DFT results

We ran rVV10 on tin platinum sulfide (SnPtS4) (space group P-3m1) and found that its mean electron mass is 0.41 m_e.
When PbVOF4 (space group Fdd2) is calculated with r2SCAN meta-GGA, the largest spin moment on one atom is 1.040 μB.
In experiments on Ba0.5Sr0.5TiO3 (alloy, Pm-3m), the optical gap is 3.96 eV (film). We ran r2SCAN meta-GGA on ordered Ba0.5Sr0.5TiO3 (space group Pm) ((001) in-plane biaxial strain of +2.4%, no out-of-plane cell relaxation) and found that its computed band gap is 2.6 eV.
We ran DFT-LDA on intermetallic MnCoNi4Al4 (space group P4mm) (ε_biax = +3% in the (001) plane) and found that its net moment is 0.4 μB/atom.
We ran DFT-LDA on hafnium zirconium tantalum nitride (HfZrTaN3) (space group P21/m) and found that its computed band gap is 0.0 eV.
We ran DFT-LDA on vanadium silicide (VSi) (space group Cmmm) and found that its energy of formation is -0.4 eV/atom.
We ran SevenNet-0 (machine-learned potential) on gold aluminum iodide (AuAlI4) (space group R-3m) (remark: doubtful: it includes the strain energy of another functional's geometry) and found that its energy of formation is -0.4 eV/atom.
We ran LAK on ordered BaSe0.75S0.25 (space group Pm-3m) and found that its Poisson's ratio (Hill average) is 0.254, its longitudinal speed of sound in a polycrystal is 3.967 km/s, its transverse speed of sound in a polycrystal is 2.277 km/s and its elastic Debye temperature is 226.2 K.
We ran PBE+U on potassium magnesium fluoride (K2MgF4) (space group I4/mmm) and found that its volume is 15 Å³/atom.
We ran r2SCAN+rVV10 on intermetallic Fe4Co3Ni (space group Im-3m) and found that its density of states within about 0.2 eV of the Fermi level is 0.787 states/eV per atom, its spin polarisation near the Fermi level is -66.01 % and its largest spin moment on one atom is 3.082 μB.
We ran DFT-LDA on barium copper oxide (BaCu3O4) (space group Cmmm) (ε_biax = +1% in the (001) plane) and found that its density of states within about 0.2 eV of the Fermi level is 0.386 states/eV per atom, its energy relative to the unstrained cell is 3.204 meV/atom and its mean in-plane stress, positive in tension is 3.697 GPa.
When intermetallic CaMg4Y (space group P-6m2) (ε_biax = +1.6% in the (0001) plane) is calculated with DFT (PBE) (remark: doubtful: it includes the strain energy of another functional's geometry), the energy relative to the unstrained cell is -0.313 meV/atom.
When zirconium molybdenum telluride (ZrMoTe4) (space group P-6m2) (ε_biax = +1.5% in the (0001) plane) is calculated with DFT-LDA, the density of states within about 0.2 eV of the Fermi level is 0.304 states/eV per atom, the energy relative to the unstrained cell is 3.844 meV/atom and the mean in-plane stress, positive in tension is 1.613 GPa.
We ran SCAN on BeSc2P2S (space group P-6m2) and found that its mean electron mass is 0.64 m_e.
We ran DFT (PBE) on cubic Laves phase MgCu2 (ε_biax = -0.75% in the (111) plane) and found that its density of states within about 0.2 eV of the Fermi level is 0.410 states/eV per atom.
When Ba2ScNbO6 (space group P4/mmm) (+3% uniaxial strain along [110]) is calculated with DFT (PBEsol), the volume is 14 Å³/atom.